cubic InP (space group F-43m, #216), Ge substituting for In at the P core of a 90° Shockley partial, Burgers vector 1/6⟨112⟩, line along ⟨110⟩, glide plane (111), core structure: glide set, with the double-period reconstruction, one defect per 16.7 Å of line | HSE06 on r2SCAN geometries (remark: not checked against measurements; includes the potential of a charged line, which depends on the cell) | +1/-1 charge-state transition energy at the dislocation core, referenced to the bulk valence band edge 1.09 eV
Ru(Me-amd)(CO)2 adsorbed on Ru(10-15) precovered with 17.7 Si per nm², 1.69 nm² cell, Me-amd: N,N'-dimethylacetamidinate | optB88-vdW//rev-vdW-DF2 (remark: the same calculation in rev-vdW-DF2 missed its lab check on clean surfaces; the surface itself rearranges; the layer rearranges into a lower form than its reference; the layer is metastable) | E_form (ref. Ru(s), CH4(g), NH3(g), H2O(g), H2(g)) 4.98 eV | E_ads − E_ads(clean surface), positive if weaker 1.22 eV
dissociation of adsorbed SiH3CH3 into adsorbed SiH2CH3 and H on F-covered, Si-terminated tetragonal WSi2(112) (16.9 F nm⁻²), in-plane cell area 1.24 nm² | RPBE//rev-vdW-DF2 (remark: the layer has a lower arrangement that the search missed; the surface itself rearranges; counts from the reactant's rearranged layer; the top may be too high, as its layer is in a higher form than the reactant's; may include a further rebuilding of the surface; it binds differently on the clean surface) | transition-state destabilisation relative to the clean surface, both energies referenced to the gas (positive = less stable) 1.95 eV
amorphous In-Ga oxide (In:Ga = 2:1), O atom (bonded to 2 In and 1 Ga; 3.78 Å from the defect) at an O vacancy holding one H (charge -1; as H on metal; the missing O was bonded to 4 In; nearest metals In at 2.1 Å, In at 2.2 Å, In at 2.3 Å, In at 2.4 Å and Ga at 2.7 Å) | HSE06 on r2SCAN geometries (remark: such values missed their lab check; a learned potential made the glass; it may ionize in a larger cell; metals trap two of the electrons, and in HSE06 such forms are almost never as stable as charge +1) | C_Q(¹⁷O) 6.11 MHz
β-Si3N4(0001) surface with 6.0 NH2 and 6.0 NH groups per nm², surface N atom (bonded to 2 H and Si, and to Cr of the adsorbate; donating an H bond to N; level with the adsorbate-free surface's top heavy atom) beside the adsorbed product of the step Cr(CO)6 → Cr(CO)5* + CO, surface concentration Γ = 0.67 nm⁻² | r2SCAN+rVV10 (remark: the product may have lower forms) | distance from N to its nearest bonded H neighbour 1.02 Å | longest N–H bond length 1.03 Å | N–Si bond length 1.77 Å | N–Cr(ads) bond length 2.23 Å | H···N distance of the donated hydrogen bond 1.97 Å
cubic MgO (space group Fm-3m, #225), N_O–H_i center, charge state +1, Cs symmetry, close to C3v | HSE06 at r2SCAN's lattice | H-N bond distance at the defect site 1.023 Å | H···O distance from the defect H atom to the nearest acceptor it points toward 2.154 Å
the gas-phase oxidative addition Pt(CH3)2 + GeH4 → PtH(GeH3)(CH3)2 | r2SCAN-D4//ωB97X-D3(BJ) (remark: the same calculation in ωB97M-V missed its lab check on transition metals' reaction enthalpies; a species has a lower, rearranged form; the bond is only partly broken in the product) | ΔH_rxn at 298 K -85.4 kJ mol⁻¹
hydroxylated (101) surface of α-cristobalite SiO2, 4.9 OH nm⁻², all single silanols, reaction O-Zr(NMe2)3* + NH2 → O-Zr(NMe2)2(NMeCH2)* + NH3 (hydrogen abstraction by a radical; following O-H* + Zr(NMe2)4 → O-Zr(NMe2)3* + HNMe2; the grafted Zr is bonded to one O and one OH of the surface), A = 1.63 nm² per surface cell | RPBE//r2SCAN+rVV10 (remark: not checked against measurements; the starting surface has a lower form) | precursor-state adsorption energy before reaction (negative = bound) -0.05 eV | energy of the separated products relative to the separated reactants -1.01 eV | reaction energy ΔE, separated reactants → adsorbed products (before desorption) -1.00 eV | desorption energy of the gaseous product -0.01 eV